{"compound": "orthorhombic Na2InSn", "space_group": "Pmmm", "method": "r2SCAN+rVV10, for the best-conducting or the mean polarisation", "energy of the lowest plasmon for the best-conducting or the mean polarisation [eV]": 3.24}
{"compound": "rhombohedral PdTe", "space_group": "R3m", "method": "r2SCAN, for the best-conducting or the mean polarisation", "energy of the lowest plasmon for the best-conducting or the mean polarisation [eV]": 6.97}